Calculations on orthorhombic Ni2Ru3Si10 (space group Immm) with DFT-PBE yield a density of 5.388 g/cm^3, an average nearest-neighbor distance of 2.373 Å, an a-axis length of 3.835 Å, a b lattice parameter of 5.786 Å, a c lattice constant of 19.48 Å and an average distance between Ru and its 8 nearest neighbours of 2.458 Å.